DFT results

According to optB88-vdW, Y2IrSi2 (P4/mbm) has a DOS near EF (about ±0.2 eV) of 0.499 states/eV per atom.

At the DFT (r2SCAN) level, the oP10-chromium tetraboride (001) surface (d_slab = 4.2 Å) shows a DOS near EF (about ±0.2 eV) of 0.216 states/eV per atom and an electron spin polarization in an energy window around EF of -16.37 %.

At the hybrid DFT (HSE06) level, the (110) surface of TiRhCoZn (F-43m) (10.4 Å film) shows a DOS near EF (about ±0.2 eV) of 0.357 states/eV per atom.

According to hybrid DFT (HSE06), the Mn₃Sn (101̄0) surface (P6₃/mmc, #194) (d_slab = 4.6 Å) has a DOS near EF (about ±0.2 eV) of 0.291 states/eV per atom, an electron spin polarization in an energy window around EF of -13.77 % and a maximum spin magnetic moment on a single atom of 3.809 Bohr magnetons.

At the HSEsol level, Ti₂NbGe₂ (P4/mbm, #127) shows a DOS near EF (about ±0.2 eV) of 0.351 states/eV per atom.

According to hybrid DFT (HSE06), Ca₂Au₂AsSb (P3m1, #156) has a DOS near EF (about ±0.2 eV) of 0.029 states/eV per atom.

According to rMS-RPBEl, the TiCrMnAl (110) surface (F4̄3m, #216) (d_slab = 8.4 Å) (remark: doubtful) has a DOS near EF (about ±0.2 eV) of 0.740 states/eV per atom, an electron spin polarization in an energy window around EF of -38.80 % and a maximum spin magnetic moment on a single atom of 3.450 Bohr magnetons.

At the HSEsol level, the Zr₄N₃ (100) surface (I4/mmm, #139) (d_slab = 11.4 Å) shows a DOS near EF (about ±0.2 eV) of 0.365 states/eV per atom.